Calculated properties

Crystal & System & Theory & Remark & Result \\
\hline
the gas-phase reaction In(iBu)Cl2 → InCl2 + iBu & - & a collision-limit estimate on ωB97M-V//PBE0-D3(BJ) & not checked against measurements & upper-bound log10 k(p→∞) at 200 °C, with k in s⁻¹ -8.7; upper-bound log10 k(p→∞) at 300 °C, with k in s⁻¹ -3.7; upper-bound log10 k(p→∞) at 400 °C, with k in s⁻¹ -0.1 \\
gas-phase reaction GeMe3(iPr) → GeMe3 + iPr & - & a collision-limit estimate on CCSD(T)//PBE0-D3(BJ) & not checked against measurements & upper-bound log10 k(p→∞) at 200 °C, with k in s⁻¹ -15.0; upper-bound log10 k(p→∞) at 300 °C, with k in s⁻¹ -9.0; upper-bound log10 k(p→∞) at 400 °C, with k in s⁻¹ -4.7 \\
gas-phase reaction AlMe(OH)2 → Al(OH)2 + Me & - & a collision-limit estimate on PBE0-D3(BJ) & not checked against measurements & upper-bound log10 k(p→∞) at 200 °C, with k in s⁻¹ -19.7; upper-bound log10 k(p→∞) at 300 °C, with k in s⁻¹ -13.2; upper-bound log10 k(p→∞) at 400 °C, with k in s⁻¹ -8.6 \\
gas-phase reaction NbMe5 → NbMe4 + Me & - & a collision-limit estimate on ωB97M(2)//PBE0-D3(BJ) & not checked against measurements & upper-bound log10 k(p→∞) at 200 °C, with k in s⁻¹ -3.0; upper-bound log10 k(p→∞) at 300 °C, with k in s⁻¹ 0.8; upper-bound log10 k(p→∞) at 400 °C, with k in s⁻¹ 3.5 \\
gas-phase reaction SeMeBr → SeMe + Br & - & a collision-limit estimate on PBE0-D3(BJ) & not checked against measurements & upper-bound log10 k(p→∞) at 200 °C, with k in s⁻¹ -8.3; upper-bound log10 k(p→∞) at 300 °C, with k in s⁻¹ -4.1; upper-bound log10 k(p→∞) at 400 °C, with k in s⁻¹ -1.2 \\
the gas-phase reaction PbH2 → PbH + H & - & a collision-limit estimate on ωB97M-V//PBE0-D3(BJ) & not checked against measurements; spin-orbit coupling is treated only roughly & upper-bound log10 k(p→∞) at 200 °C, with k in s⁻¹ -7.4; upper-bound log10 k(p→∞) at 300 °C, with k in s⁻¹ -3.4; upper-bound log10 k(p→∞) at 400 °C, with k in s⁻¹ -0.5 \\
gas-phase reaction TaBr → Ta + Br & - & a collision-limit estimate on r²SCAN-D4//PBE0-D3(BJ) & not checked against measurements; spin-orbit coupling is treated only roughly; a ground state's spin is unsure & upper-bound log10 k(p→∞) at 200 °C, with k in s⁻¹ -26.5; upper-bound log10 k(p→∞) at 300 °C, with k in s⁻¹ -19.3; upper-bound log10 k(p→∞) at 400 °C, with k in s⁻¹ -14.3 \\
gas-phase reaction As(NCO)3 → As(NCO)2 + NCO & - & a collision-limit estimate on ωB97M-V//PBE0-D3(BJ) & not checked against measurements & upper-bound log10 k(p→∞) at 200 °C, with k in s⁻¹ -15.9; upper-bound log10 k(p→∞) at 300 °C, with k in s⁻¹ -9.9; upper-bound log10 k(p→∞) at 400 °C, with k in s⁻¹ -5.6 \\
gas-phase reaction [InH2(OEt)]2 → 2 InH2(OEt) & - & a collision-limit estimate on r²SCAN-D4//PBE0-D3(BJ) & not checked against measurements & upper-bound log10 k(p→∞) at 200 °C, with k in s⁻¹ -2.9; upper-bound log10 k(p→∞) at 300 °C, with k in s⁻¹ 1.1; upper-bound log10 k(p→∞) at 400 °C, with k in s⁻¹ 4.0 \\
gas-phase reaction NiCl2(tmeda) → NiCl(tmeda) + Cl & tmeda: tetramethylethylenediamine & a collision-limit estimate on PBE0-D3(BJ) & not checked against measurements & upper-bound log10 k(p→∞) at 200 °C, with k in s⁻¹ -22.5; upper-bound log10 k(p→∞) at 300 °C, with k in s⁻¹ -15.6; upper-bound log10 k(p→∞) at 400 °C, with k in s⁻¹ -10.7 \\
gas-phase reaction SnMe3(OSiH3) → SnMe3 + OSiH3 & - & a collision-limit estimate on r²SCAN-D4//PBE0-D3(BJ) & not checked against measurements & upper-bound log10 k(p→∞) at 200 °C, with k in s⁻¹ -26.6; upper-bound log10 k(p→∞) at 300 °C, with k in s⁻¹ -18.8; upper-bound log10 k(p→∞) at 400 °C, with k in s⁻¹ -13.3 \\
gas-phase reaction SbMe2(iBu) → SbMe2 + iBu & - & a collision-limit estimate on PBE0-D3(BJ) & not checked against measurements & upper-bound log10 k(p→∞) at 200 °C, with k in s⁻¹ -5.7; upper-bound log10 k(p→∞) at 300 °C, with k in s⁻¹ -1.2; upper-bound log10 k(p→∞) at 400 °C, with k in s⁻¹ 1.9 \\
gas-phase reaction Ti(NMe2)3(hfac) → Ti(NMe2)3 + hfac & hfac: hexafluoroacetylacetonato & a collision-limit estimate on r²SCAN-D4//PBE0-D3(BJ) & not checked against measurements & upper-bound log10 k(p→∞) at 200 °C, with k in s⁻¹ -31.2; upper-bound log10 k(p→∞) at 300 °C, with k in s⁻¹ -22.0; upper-bound log10 k(p→∞) at 400 °C, with k in s⁻¹ -15.5 \\
gas-phase reaction AlMe2(SiMe3) → AlMe2 + SiMe3 & - & a collision-limit estimate on ωB97M(2)//PBE0-D3(BJ) & not checked against measurements & upper-bound log10 k(p→∞) at 200 °C, with k in s⁻¹ -14.0; upper-bound log10 k(p→∞) at 300 °C, with k in s⁻¹ -8.5; upper-bound log10 k(p→∞) at 400 °C, with k in s⁻¹ -4.6 \\
gas-phase reaction Te(SH)2 → Te(SH) + SH & - & a collision-limit estimate on PBE0-D3(BJ) & not checked against measurements & upper-bound log10 k(p→∞) at 200 °C, with k in s⁻¹ -6.8; upper-bound log10 k(p→∞) at 300 °C, with k in s⁻¹ -2.6; upper-bound log10 k(p→∞) at 400 °C, with k in s⁻¹ 0.3 \\
gas-phase reaction ZrCp2Me2 → ZrCp2Me + Me & - & a collision-limit estimate on r²SCAN-D4//PBE0-D3(BJ) & not checked against measurements & upper-bound log10 k(p→∞) at 200 °C, with k in s⁻¹ -7.5; upper-bound log10 k(p→∞) at 300 °C, with k in s⁻¹ -2.9; upper-bound log10 k(p→∞) at 400 °C, with k in s⁻¹ 0.3 \\
gas-phase reaction AlMe3(NMe3) → AlMe3 + NMe3 & - & a collision-limit estimate on CCSD(T)//PBE0-D3(BJ) & not checked against measurements & upper-bound log10 k(p→∞) at 200 °C, with k in s⁻¹ 5.7; upper-bound log10 k(p→∞) at 300 °C, with k in s⁻¹ 7.9; upper-bound log10 k(p→∞) at 400 °C, with k in s⁻¹ 9.4 \\
gas-phase reaction OsO3 → OsO2 + O & - & a collision-limit estimate on PBE0-D3(BJ) & not checked against measurements & upper-bound log10 k(p→∞) at 200 °C, with k in s⁻¹ -45.7; upper-bound log10 k(p→∞) at 300 °C, with k in s⁻¹ -34.5; upper-bound log10 k(p→∞) at 400 °C, with k in s⁻¹ -26.7 \\
gas-phase reaction [Sn(OMe)4]2 → 2 Sn(OMe)4 & - & a collision-limit estimate on PBE0-D3(BJ) & not checked against measurements & upper-bound log10 k(p→∞) at 200 °C, with k in s⁻¹ 5.4; upper-bound log10 k(p→∞) at 300 °C, with k in s⁻¹ 8.0; upper-bound log10 k(p→∞) at 400 °C, with k in s⁻¹ 9.7 \\
gas-phase reaction Ge(vinyl)Cl3 → GeCl3 + vinyl & - & a collision-limit estimate on ωB97M(2)//PBE0-D3(BJ) & not checked against measurements & upper-bound log10 k(p→∞) at 200 °C, with k in s⁻¹ -21.0; upper-bound log10 k(p→∞) at 300 °C, with k in s⁻¹ -14.0; upper-bound log10 k(p→∞) at 400 °C, with k in s⁻¹ -9.1 \\
gas-phase reaction AsMe2(tBu) → AsMe2 + tBu & - & a collision-limit estimate on ωB97M(2)//PBE0-D3(BJ) & not checked against measurements & upper-bound log10 k(p→∞) at 200 °C, with k in s⁻¹ -7.5; upper-bound log10 k(p→∞) at 300 °C, with k in s⁻¹ -2.7; upper-bound log10 k(p→∞) at 400 °C, with k in s⁻¹ 0.6 \\
the gas-phase reaction TaEt4 → TaEt3 + Et & - & a collision-limit estimate on PBE0-D3(BJ) & not checked against measurements; a ground state's spin is unsure & upper-bound log10 k(p→∞) at 200 °C, with k in s⁻¹ -11.5; upper-bound log10 k(p→∞) at 300 °C, with k in s⁻¹ -6.1; upper-bound log10 k(p→∞) at 400 °C, with k in s⁻¹ -2.3 \\
gas-phase reaction ZnEt → Zn + Et & - & a collision-limit estimate on CCSD(T)//PBE0-D3(BJ) & not checked against measurements & upper-bound log10 k(p→∞) at 200 °C, with k in s⁻¹ 10.4; upper-bound log10 k(p→∞) at 300 °C, with k in s⁻¹ 11.4; upper-bound log10 k(p→∞) at 400 °C, with k in s⁻¹ 12.0 \\
gas-phase reaction SbEt2 → SbEt + Et & - & a collision-limit estimate on ωB97M-V//PBE0-D3(BJ) & not checked against measurements & upper-bound log10 k(p→∞) at 200 °C, with k in s⁻¹ -3.6; upper-bound log10 k(p→∞) at 300 °C, with k in s⁻¹ 0.4; upper-bound log10 k(p→∞) at 400 °C, with k in s⁻¹ 3.3 \\
gas-phase reaction SiMe2(OH)2 → SiMe(OH)2 + Me & - & a collision-limit estimate on CCSD(T)//PBE0-D3(BJ) & not checked against measurements & upper-bound log10 k(p→∞) at 200 °C, with k in s⁻¹ -24.8; upper-bound log10 k(p→∞) at 300 °C, with k in s⁻¹ -17.1; upper-bound log10 k(p→∞) at 400 °C, with k in s⁻¹ -11.8 \\
gas-phase reaction [Ga(NH2)]2 → 2 Ga(NH2) & - & a collision-limit estimate on ωB97M(2)//PBE0-D3(BJ) & not checked against measurements & upper-bound log10 k(p→∞) at 200 °C, with k in s⁻¹ 9.1; upper-bound log10 k(p→∞) at 300 °C, with k in s⁻¹ 10.6; upper-bound log10 k(p→∞) at 400 °C, with k in s⁻¹ 11.6 \\
the gas-phase reaction TiEt4 → TiEt3 + Et & - & a collision-limit estimate on PBE0-D3(BJ) & not checked against measurements & upper-bound log10 k(p→∞) at 200 °C, with k in s⁻¹ -7.0; upper-bound log10 k(p→∞) at 300 °C, with k in s⁻¹ -2.4; upper-bound log10 k(p→∞) at 400 °C, with k in s⁻¹ 0.8 \\
gas-phase reaction GaMe3(NCMe) → GaMe3 + MeCN & NCMe: acetonitrile & a collision-limit estimate on ωB97M-V//PBE0-D3(BJ) & not checked against measurements & upper-bound log10 k(p→∞) at 200 °C, with k in s⁻¹ 12.8 \\
gas-phase reaction Rh(hfac)(C2H4)2 → Rh(C2H4)2 + hfac & hfac: hexafluoroacetylacetonato & a collision-limit estimate on r²SCAN-D4//PBE0-D3(BJ) & not checked against measurements & upper-bound log10 k(p→∞) at 200 °C, with k in s⁻¹ -23.7; upper-bound log10 k(p→∞) at 300 °C, with k in s⁻¹ -15.8; upper-bound log10 k(p→∞) at 400 °C, with k in s⁻¹ -10.2 \\
gas-phase reaction SF → S + F & - & a collision-limit estimate on ωB97M(2)//PBE0-D3(BJ) & not checked against measurements & upper-bound log10 k(p→∞) at 200 °C, with k in s⁻¹ -23.2; upper-bound log10 k(p→∞) at 300 °C, with k in s⁻¹ -16.4; upper-bound log10 k(p→∞) at 400 °C, with k in s⁻¹ -11.7 \\
the gas-phase reaction GaBr3(NH2Me) → GaBr3 + MeNH2 & - & a collision-limit estimate on CCSD(T)//PBE0-D3(BJ) & not checked against measurements & upper-bound log10 k(p→∞) at 200 °C, with k in s⁻¹ 2.3; upper-bound log10 k(p→∞) at 300 °C, with k in s⁻¹ 5.1; upper-bound log10 k(p→∞) at 400 °C, with k in s⁻¹ 7.0 \\
gas-phase reaction Sc(dmp)3 → Sc(dmp)2 + dmp & dmp: 3-dimethylaminopropyl & a collision-limit estimate on ωB97M(2)//PBE0-D3(BJ) & not checked against measurements; the functionals disagree widely & upper-bound log10 k(p→∞) at 200 °C, with k in s⁻¹ -14.0; upper-bound log10 k(p→∞) at 300 °C, with k in s⁻¹ -7.7; upper-bound log10 k(p→∞) at 400 °C, with k in s⁻¹ -3.2 \\